DFT results

Interstitial F next to interstitial O in diamond cubic Si (space group Fd-3m) (charge 0, spin 1/2, about Cs symmetry, nucleus: F with 1 Si at 1.63 Å, part of the defect, 2.4 Å from the atom with the most spin) was studied in DFT-HSE06 (remark: this charge is never the stable one), where its Voronoi spin population of the atom equals 0.032 electrons, its site-projected net spin of s character (PAW sphere) equals 0.003 electrons and its p-projected spin magnetization within the atom's PAW sphere equals 0.013 electrons. A complex of a Cl-on-C substitution and a missing Si atom in 4H-SiC (space group P63mc, no. 186) (4H polytype, charge 0, spin 1/2, on the hexagonal site of C and the quasi-cubic site of Si, about C1 symmetry, nucleus: Si with 4 C at 1.83 to 1.90 Å, 1.83 Å from the atom with the most spin) was studied in DFT-HSE06, where its Voronoi spin population of the atom equals 0.007 electrons, its site-projected net spin of s character (PAW sphere) equals -0.004 electrons, its p-projected spin magnetization within the atom's PAW sphere equals -0.007 electrons and its d-projected spin magnetization within the atom's PAW sphere equals 0.011 electrons. Within r2SCAN on HSE06 geometries, a complex of the H interstitial and interstitial O in m-HfO2 (charge 0, spin 1/2, about C1 symmetry, nucleus: Hf with 7 O at 2.04 to 2.24 Å, 4.32 Å from the atom with the most spin) (remark: this charge is never the stable one) is found to have a Voronoi spin population of the atom of 0.003 electrons.